## missing O atom near the interface of noncrystalline Al2O3 with the β-Ga2O3(-201) surface, 6.0 Å into the β-Ga2O3 from interface 2, at a site bonded to 4 Ga
HISS results
remark: one site in one model; a metastable level in HSE06; the same calculation in HSE06 missed its lab check
charge transition level (CTL) +2/+1 with the β-Ga2O3 VBM set to zero: 4.87 eV
charge transition level (CTL) +1/0 with the β-Ga2O3 VBM set to zero: 3.50 eV